r2SCAN predicts that Y<sub>4</sub>ScAl<sub>5</sub> intermetallic [P4/mmm, No. 123] has an imaginary part of the dielectric constant due to interband transitions at 3 eV of 16 and an imaginary part of the dielectric constant due to interband transitions at 5 eV of 4.4.

r2SCAN predicts that Ti<sub>2</sub>Rh<sub>2</sub>Cu<sub>2</sub>InAl [P-4m2, No. 115] has an imaginary part of the dielectric constant due to interband transitions at 3 eV of 17 and an imaginary part of the dielectric constant due to interband transitions at 5 eV of 8.9.

r2SCAN gives C15 TiCr<sub>2</sub> an imaginary part of the dielectric constant due to interband transitions at 0.5 eV of 19, an imaginary part of the dielectric constant due to interband transitions at 0.75 eV of 46, an imaginary part of the dielectric constant due to interband transitions at 1 eV of 48, an imaginary part of the dielectric constant due to interband transitions at 1.25 eV of 45, an imaginary part of the dielectric constant due to interband transitions at 1.5 eV of 51 and an imaginary part of the dielectric constant due to interband transitions at 2 eV of 43.

r2SCAN predicts that Cu<sub>4</sub>Au<sub>4</sub>Al<sub>3</sub> intermetallic [I4/mmm, No. 139] has an imaginary part of the dielectric constant due to interband transitions at 0.5 eV of 65, an imaginary part of the dielectric constant due to interband transitions at 0.75 eV of 75, an imaginary part of the dielectric constant due to interband transitions at 1 eV of 42, an imaginary part of the dielectric constant due to interband transitions at 1.25 eV of 32, an imaginary part of the dielectric constant due to interband transitions at 1.5 eV of 32 and an imaginary part of the dielectric constant due to interband transitions at 2 eV of 12.

r2SCAN gives LaMgAgZn intermetallic [F-43m, No. 216] an imaginary part of the dielectric constant due to interband transitions at 3 eV of 11 and an imaginary part of the dielectric constant due to interband transitions at 5 eV of 5.9.

r2SCAN gives Ce<sub>2</sub>ScB<sub>6</sub>C<sub>3</sub> [P6/mmm, No. 191] an imaginary part of the dielectric constant due to interband transitions at 3 eV of 6.5 and an imaginary part of the dielectric constant due to interband transitions at 5 eV of 8.5.

r2SCAN predicts that LaAuIn3 [I4mm] has an imaginary part of the dielectric constant due to interband transitions at 0.5 eV of 39, an imaginary part of the dielectric constant due to interband transitions at 0.75 eV of 59, an imaginary part of the dielectric constant due to interband transitions at 1 eV of 37, an imaginary part of the dielectric constant due to interband transitions at 1.25 eV of 31, an imaginary part of the dielectric constant due to interband transitions at 1.5 eV of 30 and an imaginary part of the dielectric constant due to interband transitions at 2 eV of 24.

r2SCAN gives PdPtCuAl intermetallic [F-43m, No. 216] an imaginary part of the dielectric constant due to interband transitions at 0.5 eV of 69, an imaginary part of the dielectric constant due to interband transitions at 0.75 eV of 24, an imaginary part of the dielectric constant due to interband transitions at 1 eV of 9.9, an imaginary part of the dielectric constant due to interband transitions at 1.25 eV of 7.8, an imaginary part of the dielectric constant due to interband transitions at 1.5 eV of 11 and an imaginary part of the dielectric constant due to interband transitions at 2 eV of 12.

r2SCAN predicts that ScZr<sub>2</sub>Ag intermetallic [Pmma, No. 51] has an imaginary part of the dielectric constant due to interband transitions at 3 eV of 12 and an imaginary part of the dielectric constant due to interband transitions at 5 eV of 7.0.

r2SCAN predicts that Sc<sub>2</sub>ZrZn<sub>6</sub> intermetallic [P6/mmm, No. 191] has an imaginary part of the dielectric constant due to interband transitions at 3 eV of 8.9 and an imaginary part of the dielectric constant due to interband transitions at 5 eV of 10.

r2SCAN gives HoRh intermetallic [Pm-3m, No. 221] an imaginary part of the dielectric constant due to interband transitions at 0.5 eV of 79, an imaginary part of the dielectric constant due to interband transitions at 0.75 eV of 42, an imaginary part of the dielectric constant due to interband transitions at 1 eV of 34, an imaginary part of the dielectric constant due to interband transitions at 1.25 eV of 21, an imaginary part of the dielectric constant due to interband transitions at 1.5 eV of 15 and an imaginary part of the dielectric constant due to interband transitions at 2 eV of 8.8.

r2SCAN gives titanium zinc germanide (Ti<sub>2</sub>ZnGe<sub>3</sub>) [Amm2, No. 38] an imaginary part of the dielectric constant due to interband transitions at 3 eV of 19 and an imaginary part of the dielectric constant due to interband transitions at 5 eV of 14.